DFT results

Hf diffusion along the coincidence interface of Cu(111) with N-terminated TiN(111), matched at 4:3 surface cells, rotated by 30°, TiN strained by -2.4% and -2.4%
functional: DFT (r2SCAN)
remark: this method missed its lab check; an idealized interface
migration barrier of the pair of substitutional Hf and a vacancy on Cu sites (along [-101]): 3.80 eV
migration barrier of the pair of substitutional Hf and a vacancy on Cu sites (along [1-21]): 3.80 eV